Simulation summary

* slab model of the antipolar orthorhombic Pbca Hf0.5Zr0.5O2 (001) surface (free-standing, 6 cation layers), indexed on a 10.0 × 5.2 × 5.1 Å cell, Hf and Zr in alternate planes, bare, doped with 1 Ge for Hf per 53 Å² cell, dopants in the middle layers: one-shot HSE06 on r²SCAN+rVV10 orbitals and geometries (remark: not checked against measurements) solution energy E_sol of Ge from rutile-type GeO2, with release of monoclinic HfO2 1.078 eV per Ge